Simulation summary

formula & case & theory & remark & P–O distance (attacked atom to leaving atom) [Å] & P–O_mol distance at the attacked P [Å] & r(O_mol···H_transferred) [Å] & leaving O–transferred H separation [Å] \\
\hline
P-doped silica glass (PSG, atomic P/Si = 1/8, Si$_{32}$P$_{4}$O$_{74}$ supercell) & reaction P-O + H2O → P-OH + H-O of one molecule with one P-O bond, at one 1.57 Å bond picked as typical, with the attacked P bonded to 4 O, and the leaving O to 1 P and 1 Si at an angle of 132° to the bond, in the product & r2SCAN+rVV10 & the glass is a bond-switching model & 2.97 & 1.57 & 3.93 & 0.98 \\